{"compound": "GaAlO3", "space_group": "Cm", "system": "neutral oxygen monovacancy (site 1 of 9), 30-atom cell, from the pure elements", "method": "r2SCAN+D4", "formation energy [eV]": 5.3}
{"compound": "Sc3Pd4Ag", "space_group": "R-3m", "system": "neutral scandium monovacancy (14-fold site), 32-atom cell", "method": "hybrid DFT (HSE06)", "density of states within about 0.4 eV of the Fermi level [states/eV per atom]": 0.448}
{"compound": "Ta3V2N5", "space_group": "P-6m2", "system": "neutral nitrogen monovacancy (site 3 of 3), 40-atom cell", "method": "hybrid DFT (HSE06)", "density of states within about 0.4 eV of the Fermi level [states/eV per atom]": 0.131}
{"compound": "Mg2Pb2S3Se", "space_group": "Pm", "system": "antimony atom occupying a sulfur lattice site (site 3 of 3), 1 in 12", "method": "DFT-PBEsol", "substitution energy [eV]": 2.8}
{"compound": "AuPd2InSn2", "space_group": "P-3m1", "method": "DFT (r2SCAN)", "volume [Å³ per atom]": 20}
{"compound": "Y4Ir2Pd", "space_group": "R-3m", "method": "rVV10", "remark": "doubtful: it includes the strain energy of another functional's geometry", "formation energy [eV per atom]": -0.9}
{"compound": "TaFe2Pt", "space_group": "I-4m2", "system": "(100) surface, 3.7 Å film", "method": "TASK", "work function [eV]": 4.0}
{"compound": "LiBi", "space_group": "P4/mmm", "system": "Sb substituting for Bi, 1 in 16", "method": "SCAN", "density of states within about 0.4 eV of the Fermi level [states/eV per atom]": 0.321}
{"compound": "TaSi2", "space_group": "P3112", "system": "iron atom occupying a silicon lattice site, 1 in 18", "method": "DFT (r2SCAN)", "density of states within about 0.4 eV of the Fermi level [states/eV per atom]": 0.292, "spin polarisation near the Fermi level [%]": -9.19, "net spin moment of the cell [μB]": 3.164, "largest spin moment on one atom [μB]": 2.905}
{"compound": "4Hb-TaSe2", "space_group": "P63/mmc", "system": "V substituting for Ta (site 2 of 2), 25% V", "method": "r2SCAN+D3(BJ)", "lattice constant a [Å]": 3.448, "mean distance from the doped site to its 6 nearest neighbours [Å]": 2.519, "change in volume per atom [%]": -1.541}
{"compound": "MoSi2O6", "space_group": "C2/c", "system": "neutral copper interstitial, 36-atom cell", "method": "DFT (LDA)", "density of states within about 0.4 eV of the Fermi level [states/eV per atom]": 0.201, "net spin moment of the cell [μB]": 0.014, "largest spin moment on one atom [μB]": 0.004}
{"compound": "Cu2ZnSiSe4", "space_group": "Pmn21", "system": "lead atom occupying a copper lattice site, 1 in 8", "method": "DFT (r2SCAN)", "lattice constant a [Å]": 7.734, "lattice constant b [Å]": 6.923, "lattice constant c [Å]": 6.577, "mean distance from the doped site to its 4 nearest neighbours [Å]": 2.913, "change in volume per atom [%]": 4.154}